DFT results

RhAl in Pm$\bar{3}$m, Re diffusing by the vacancy mechanism, on the Rh sublattice, in a pair with one Rh vacancy | PBEsol on r2SCAN geometries (remark: the same calculation in r2SCAN missed its lab check) | E$_{a}$ for diffusion at constant c$_{v}$ 4.50 eV
Pd$_{3}$Be in Cmcm | DFT (PBEsol) (remark: not checked against measurements) | ballistic conductance per unit area across the (111) plane 0.721 ×10¹⁵ S/m² | average Sharvin conductance per unit area over all plane orientations 0.633 ×10¹⁵ S/m²
In-Ga-Zn oxide (amorphous, 5:1:3 metal atomic ratio), O atom (bonded to 4 In; 3.07 Å from the defect) at an O vacancy (charge +2; the missing O was bonded to 3 In and 1 Zn; nearest metals Zn at 2.2 Å, In at 2.4 Å, In at 2.5 Å, In at 2.6 Å and In at 3.0 Å) | DFT (r2SCAN) (remark: such values missed their lab check; a learned potential made the glass) | oxygen-17 quadrupolar coupling C_Q 2.90 MHz | η$_{Q}$ 0.63
Co in P63/mmc, free-standing 1.19 nm thick (0001) film, 6 atomic layers, with 9.6 N atoms/nm² adsorbed in an ordered layer on the top face, 300 K, current along [1-100] | r2SCAN on rescaled PBEsol geometries (remark: not checked against measurements; for the clean film: a lower magnetic state may have been missed) | fraction of the adsorbate-free film's ballistic conductance along the same lattice direction 0.900
gas-phase dissociation PH2(hmds)⁻ (in loosely held pieces) → PH(hmds) + H⁻, hmds: bis(trimethylsilyl)amido | ωB97M-V//ωB97X-D3(BJ) (remark: not checked against measurements; the ion is at best metastable) | dissociation energy D_0 1.99 eV
InP in F$\bar{4}$3m, Al_In substitutional defect at a 30° Shockley partial with P core, Burgers vector 1/6⟨112⟩, line along ⟨110⟩, glide plane (111), core structure: glide set, with its core atoms paired along the line, one defect per 16.7 Å of line | DFT (r2SCAN) | shortest bond length of Al at the dislocation core in the 0 charge state 2.35 Å | net atomic charge of Al at the dislocation core from Löwdin population analysis, charge state 0 0.41 e | distance from the dislocation core center to the most stable site, q = 0 6.5 Å | excess Voronoi volume of its most stable site in the clean dislocation core, for charge state 0 -2.6 %
MgZn3Se4 in P-43m, interstitial Si, an ordered alloy | DFT (r2SCAN) (remark: the guest may have taken a host atom's site) | Q$_{Bader}$(Si), q = +4 2.12 e
bare AlN(10-10), reaction WF6 → WF5* + F* (dissociative adsorption), 0.93 nm² cell | RPBE//r2SCAN+rVV10 (remark: r2SCAN+rVV10 missed its lab check on barriers; a lower path may exist; other bonds change too) | reverse barrier height E$_{b}$,rev 2.78 eV